{"compound": "CaBe2Ge2-type CeIr2Si2", "system": "neutral Si monovacancy (V_Si) (4-fold site), 30 atoms per supercell, pure elements as reference", "method": "r2SCAN", "remark": "doubtful: it includes the strain energy of another functional's geometry", "energy of formation [eV]": 2.0}
{"compound": "α′-Ag3In", "space_group": "Pm-3m", "system": "neutral O interstitial, 32-atom cell, Ag-rich", "method": "r2SCAN", "remark": "doubtful", "energy of formation [eV]": -0.8}
{"compound": "CaF2-type PtAl2", "system": "neutral Pt interstitial (Pt_i), 48-atom simulation cell, Al-rich chemical potentials", "method": "MACE-MPA-0 (machine-learned potential)", "energy of formation [eV]": 1.2}
{"compound": "SnSi5C4Ge2", "space_group": "No. 1", "system": "neutral C monovacancy (V_C) (site 2 of 4), 24 atoms per supercell, pure elements as reference", "method": "PBEsol", "energy of formation [eV]": 1.5}
{"compound": "cubic perovskite CsCdF3", "system": "neutral Cd monovacancy (V_Cd), 40 atoms per supercell, pure elements as reference", "method": "PBE", "remark": "doubtful", "energy of formation [eV]": 6.5}
{"compound": "Hf2ZrSn3N8", "space_group": "No. 1", "system": "neutral Sn monovacancy (V_Sn) (site 3 of 3), 28 atoms per supercell, pure elements as reference", "method": "LDA", "remark": "doubtful: it includes the strain energy of another functional's geometry", "energy of formation [eV]": 8.6}
{"compound": "Hf2S", "space_group": "No. 194", "system": "neutral N interstitial (N_i), 24-atom simulation cell, Hf-rich chemical potentials", "method": "PBEsol", "energy of formation [eV]": -3.9}
{"compound": "HfTiC2", "space_group": "No. 166", "system": "neutral N interstitial (N_i), 28 atoms per supercell, pure elements as reference", "method": "optB88-vdW", "remark": "doubtful: it includes the strain energy of another functional's geometry", "energy of formation [eV]": 2.9}
{"compound": "La2ScAlO6", "space_group": "R-3", "system": "neutral O vacancy, 30-atom cell, from the pure elements", "method": "PBE", "energy of formation [eV]": 6.2}
{"compound": "Ge3SSeTe", "space_group": "No. 8", "system": "neutral Ge-on-Te antisite defect (Ge_Te), 24 atoms per supercell, pure elements as reference", "method": "PBEsol", "energy of formation [eV]": 1.4}
{"compound": "ScCu2N2Cl", "space_group": "No. 187", "system": "neutral N monovacancy (V_N), 24 atoms per supercell, pure elements as reference", "method": "PET-OMat-S (machine-learned potential)", "energy of formation [eV]": -1.3}
{"compound": "InGaN2", "space_group": "No. 160", "system": "neutral N monovacancy (V_N) (next to 3 Ga and 1 In), 28 atoms per supercell, pure elements as reference", "method": "MACE-MPA-0+D3(BJ) (machine-learned potential)", "energy of formation [eV]": 2.5}
{"compound": "rhombohedral Sb2Te3", "space_group": "R-3m", "system": "neutral Sb-on-Te antisite (6-fold site), under +2% of biaxial strain in the (0001) plane, 35-atom cell, Te-rich", "method": "PBE+D3(BJ)", "energy of formation [eV]": 1.1}
{"compound": "zincblende SiSn", "system": "neutral Sn monovacancy (V_Sn), 32-atom simulation cell, Si-rich chemical potentials", "method": "PW91", "remark": "doubtful: it includes the strain energy of another functional's geometry", "energy of formation [eV]": 3.1}
{"compound": "InGaSeTe", "space_group": "R3m", "system": "neutral Te-on-In antisite, under +1% of biaxial strain in the (0001) plane (on the ordered crystal's own axes), 28-atom cell, from the pure elements", "method": "MACE-MPA-0+D3(BJ) (machine-learned potential)", "energy of formation [eV]": 1.8}
{"compound": "InGaZnO4", "space_group": "No. 160", "system": "neutral Ga-on-Zn antisite defect (Ga_Zn), 28 atoms per supercell, pure elements as reference", "method": "MACE-MPA-0 (machine-learned potential)", "energy of formation [eV]": -0.7}
{"compound": "HfTiO4", "space_group": "No. 18", "system": "neutral Hf-on-Ti antisite defect (Hf_Ti), 24 atoms per supercell, pure elements as reference", "method": "MACE-MPA-0 (machine-learned potential)", "energy of formation [eV]": -1.7}
{"compound": "Sn4S5Se3", "space_group": "No. 160", "system": "neutral Se-on-S antisite defect (Se_S) (site 3 of 3), 24 atoms per supercell, pure elements as reference", "method": "r2SCAN", "energy of formation [eV]": 0.1}
{"compound": "In2Al3As2Sb3", "space_group": "No. 8", "system": "neutral Al monovacancy (V_Al) (site 1 of 3), 30 atoms per supercell, pure elements as reference", "method": "r²SCAN+D3(BJ)", "remark": "doubtful: it includes the strain energy of another functional's geometry", "energy of formation [eV]": 3.3}
{"compound": "InGa4P5", "space_group": "No. 44", "system": "neutral In-on-Ga antisite defect (In_Ga) (site 2 of 2), 30 atoms per supercell, pure elements as reference", "method": "PBE", "energy of formation [eV]": 0.5}
{"compound": "Sn4As3P", "space_group": "Pm-3m", "system": "neutral As-on-Sn antisite (next to 6 As), 32-atom cell, from the pure elements", "method": "r2SCAN", "remark": "doubtful", "energy of formation [eV]": 0.4}
{"compound": "GeSi2", "space_group": "No. 12", "system": "neutral H interstitial (H_i), 36-atom simulation cell, Si-rich chemical potentials", "method": "PBEsol", "remark": "doubtful: it includes the strain energy of another functional's geometry", "energy of formation [eV]": 1.2}
{"compound": "WHfS2Te2", "space_group": "No. 187", "system": "neutral Hf monovacancy (V_Hf), 24 atoms per supercell, pure elements as reference", "method": "PET-MAD-S 1.6 (machine-learned potential)", "remark": "doubtful: it includes the strain energy of another functional's geometry", "energy of formation [eV]": 6.2}
{"compound": "Ta6SnPb", "space_group": "No. 200", "system": "neutral Sn monovacancy (V_Sn), 32 atoms per supercell, pure elements as reference", "method": "PET-OMat-S (machine-learned potential)", "energy of formation [eV]": 4.2}
{"compound": "MgCdSn2O6", "space_group": "No. 146", "system": "neutral Mg-on-Cd antisite defect (Mg_Cd), 40 atoms per supercell, pure elements as reference", "method": "LDA", "remark": "doubtful: it includes the strain energy of another functional's geometry", "energy of formation [eV]": -2.8}
{"compound": "TaNb2N3", "space_group": "No. 187", "system": "neutral Nb-on-Ta antisite defect (Nb_Ta), 24 atoms per supercell, pure elements as reference", "method": "PBEsol", "energy of formation [eV]": 0.0}
{"compound": "HfTiZr2O8", "space_group": "I-42m", "system": "neutral Hf interstitial, 24-atom cell, from the pure elements", "method": "SCAN", "remark": "doubtful: it includes the strain energy of another functional's geometry", "energy of formation [eV]": 2.7}
{"compound": "GeBi2Se4", "space_group": "R3m", "system": "neutral Bi vacancy (site 2 of 2), 28-atom cell, from the pure elements", "method": "LDA", "remark": "doubtful: it includes the strain energy of another functional's geometry", "energy of formation [eV]": 1.8}
{"compound": "TaMoS2Se2", "space_group": "No. 187", "system": "neutral S monovacancy (V_S), 24 atoms per supercell, pure elements as reference", "method": "MACE-MPA-0 (machine-learned potential)", "remark": "doubtful: it includes the strain energy of another functional's geometry", "energy of formation [eV]": 2.5}
{"compound": "HfZrNbN3", "space_group": "No. 107", "system": "neutral Nb monovacancy (V_Nb), 30 atoms per supercell, pure elements as reference", "method": "PBEsol", "energy of formation [eV]": 0.8}
{"compound": "Ba2Ta2O7", "space_group": "No. 74", "system": "neutral Cu interstitial (Cu_i), 44 atoms per supercell, pure elements as reference", "method": "PBE", "energy of formation [eV]": 3.5}
{"compound": "B1 ZrC", "system": "neutral O interstitial (O_i), 32-atom simulation cell, C-rich chemical potentials", "method": "SevenNet-0 (machine-learned potential)", "energy of formation [eV]": 0.1}